Computed values

crystal, symmetry, method, ρ [g/cc], mean NN distance [Å], cell parameter a [Å], b [Å], unit-cell parameter c [Å], ⟨d⟩ from the Ge site to its 4 NNs [Å]
Ge5Si4C, "Imm2, no. 44", DFT (r2SCAN), 4.251, 2.289, 3.766, 3.767, 26.85, 2.387